Computed values

At the r²SCAN level, orthorhombic YUB₈ [Cmmm] shows an intermediate principal plasma energy normalized to the largest of 0.74, a flat-surface solar absorptance of 49 %, a visible light transmittance of a film 200 nm thick of 0.00 %, a −ε_1/ε_2 at 555 nm of 0.00, a reflectance R at λ = 555 nm of 45 % and a difference in %R between polarizations (λ = 555 nm) of 6 points.

According to r²SCAN, orthorhombic ScTi₂N₃ [Immm] has a r2SCAN resistivity of a square wire of width 8 nm at 300 K, including any spin-orbit correction of 25.4 uOhm cm, a Drude relaxation time at 300 K (r2SCAN, with any spin-orbit correction) of 6.9 fs, a phonon contribution to the resistivity at 77 K from Ziman's formula with the r2SCAN functional and any spin-orbit coupling (SOC) correction of 1.29 uOhm cm, a Drude plasma frequency from r2SCAN, SOC-corrected where applicable of 6.08 eV, a phonon-limited TCR at 300 K (r2SCAN, including any SOC correction) of 0.454 % per K and an electrical resistivity anisotropy ratio (max/min) of 1.30.